Q: What does r²SCAN give for the S_C–O_C complex in 4H-CSi (4H polytype, charge 0, C1 symmetry, atom: the defect's O, with 2 Si as neighbours) (remark: the structure may be metastable in r2SCAN)?
A: The bond angle Si-O-Si is 142 degrees.